First-principles data

At the RS-DDH level, Cd substituting for Ga (6-fold site) in α-Ga4GeO8 [C2/m] (1 in 8) shows a calculated widest gap in the density of states around EF of 2.547 eV, a calculated HOMO-LUMO energy gap ΔEHL of 1.472 eV, a net magnetic moment of the simulation cell (spin only) of 1 μ_B and a maximum local spin moment of 0.286 μ_B. According to r2SCAN meta-GGA, Zn substituting for Ag in RbAg2PS2Se2 [C2] (1 in 8) has a net magnetic moment of the simulation cell (spin only) of 1 μ_B and a maximum local spin moment of 0.276 μ_B. According to SCAN+rVV10, the Lu2TiO5 (0 0 1) surface [Cmcm, #63] (15.4 Å thin film) has an EA of 1.26 eV. At the DFT-LDA level, the neutral O vacancy (V_O) (site 2 of 4) in CuInW2O8 [P2, #3] (24-atom cell, chemical potentials of the pure elements) (remark: doubtful: it includes the strain energy of another functional's geometry) shows an energy of formation of 5.26 eV. According to DFT (PBEsol), SrCa2Mg3O6 [C2/m, #12] has a CBM effective mass of 0.35 m₀. At the HSE06 hybrid DFT level, Zn replacing Ge (Zn_Ge) (6-fold site) in titanite-type CaGe2O5 [C2/c, #15] (1 out of 8) shows a calculated widest gap in the density of states around EF of 2.479 eV, a calculated HOMO-LUMO energy gap ΔEHL of 1.933 eV, a net magnetic moment of the simulation cell (spin only) of 2 μ_B and a maximum local spin moment of 0.759 μ_B. According to HSE06+D3, a 2D slab of PdSnS4 [P2/m, #10] (thickness 1 layer) has an ionization energy of 6.93 eV. According to MACE-MPA-0 (machine-learned potential), Hf5In [P-62m, #189] has an isotropic shear modulus μ (Hill approximation) of 45.01 GPa, a VRH Young's modulus of 119.3 GPa, a C11 of 161.9 GPa, a C12 of 87.06 GPa, a C13 of 84.31 GPa and a C33 of 193.8 GPa.